DFT results

Task: estimate the HSE06 hybrid DFT result for the (101) surface of tetragonal BaCrF₄ (I4/mcm) (terminated by a half layer of Cr, with F beneath, from the bulk band edges).
Answer: electron affinity χ 1.2 eV

Q: What does r2SCAN with HSE06 band edges give for the V_Zn defect in trigonal ZnS (P3m1) (growth environment in which the defect forms most readily, lattice site 1b (1/3, 2/3, 0.13))?
A: The charge-state +2 formation energy (E_F at the VB maximum) is 1.88 eV, the charge-state +1 formation energy (E_F at the VB maximum) is 2.98 eV, the charge-state -1 formation energy (E_F at the VB maximum) is 3.16 eV and the charge-state -2 formation energy (E_F at the VB maximum) is 4.48 eV.

Task: estimate the HSE06 hybrid DFT result for the V_O defect in monoclinic Sr₃CaHf₄O₁₂ (Pm) (1b (0.07, 0.5, 0.51)) (remark: further charges may be stable).
Answer: (+/2+) thermodynamic transition level above the valence band edge 3.60 eV, (+/2+) thermodynamic transition level below the conduction band edge 2.31 eV, (0/+) thermodynamic transition level above the valence band edge 4.51 eV and (0/+) thermodynamic transition level below the conduction band edge 1.40 eV

Task: estimate the r2SCAN+rVV10 result for a random alloy of Zr0.476Ti0.524Te2 (P-3m1).
Answer: average zirconium–tellurium nearest-neighbour (NN) separation 2.89 Å and average titanium–tellurium nearest-neighbour (NN) separation 2.79 Å

Task: estimate the HSE06 hybrid DFT result for the Cr_Mg defect in orthorhombic BaMgO₂ (Cmcm).
Answer: (2+/3+) thermodynamic transition level above the valence band edge 0.34 eV, (2+/3+) thermodynamic transition level below the conduction band edge 4.34 eV, (+/2+) thermodynamic transition level above the valence band edge 2.34 eV, (+/2+) thermodynamic transition level below the conduction band edge 2.35 eV, (0/+) thermodynamic transition level above the valence band edge 3.31 eV and (0/+) thermodynamic transition level below the conduction band edge 1.37 eV

Task: estimate the r2SCAN with HSE06 band edges result for N on O's site in Ba2InSbO6 (Fm-3m).
Answer: (0/+) thermodynamic transition level above the valence band edge 1.31 eV, (0/+) thermodynamic transition level below the conduction band edge 1.31 eV, (-/0) thermodynamic transition level above the valence band edge 2.34 eV and (-/0) thermodynamic transition level below the conduction band edge 0.28 eV

Task: estimate the HSE06 hybrid DFT result for the Hᵢ defect in triclinic Sr₂BiV₃O₁₁ (P1̄).
Answer: (0/+) thermodynamic transition level above the valence band edge 2.47 eV and (0/+) thermodynamic transition level below the conduction band edge 1.58 eV

Task: estimate the r2SCAN+U result for a randomly substituted solid solution of W₀.₂₅Rh₀.₇₅O₂ (P4₂/mnm).
Answer: average tungsten–oxygen nearest-neighbour (NN) separation 1.95 Å and average rhodium–oxygen nearest-neighbour (NN) separation 2.00 Å

Q: What does HSE06 hybrid DFT give for the (11-1) surface of Cu2Ga2Te3S (C2) (ending in CuGaTeS over Cu, from the bulk band edges)?
A: The electron affinity χ is 3.8 eV.

Task: estimate the HSE06 hybrid DFT result for the (Hf_Al + V_La) complex in rhombohedral LaAlO₃ (R3̄c) (remark: the host may rearrange around Hf_Al–v_La(0)).
Answer: E_bind (neutral pair from neutral constituents, isolated defects minus complex) 5.48 eV

Task: estimate the DD-RSH-CAM result for the Hᵢ defect in trigonal RhSF (P3m1).
Answer: (0/+) thermodynamic transition level above the valence band edge 1.97 eV, (0/+) thermodynamic transition level below the conduction band edge 0.41 eV, (-/0) thermodynamic transition level above the valence band edge 2.36 eV and (-/0) thermodynamic transition level below the conduction band edge 0.02 eV

Q: What does r2SCAN meta-GGA give for the (130) surface of orthorhombic La₂Pt₃Al₄Si₂ (Cmmm) (La-terminated, with Al beneath)?
A: The outward relaxation of surface La atoms relative to the slab center is -0.22 Å.